- Ag$_5$Cu$_3$ (100) (No. 107), 5.9 Å thick film: DFT-r2SCAN average distance from each atom to its closest neighbor 2.608 Å, film thickness measured between the outermost atomic centers 4.219 Å, shortest interatomic distance 2.446 Å
- ordered Cd$_{0.8}$Hg$_{0.2}$O (No. 12), sulfur replacing oxygen (next to 6 Cd), on 1 of 15 sublattice sites: DFT (LDA) average DOS within approximately ±0.4 eV of the Fermi level 0.308 states/eV per atom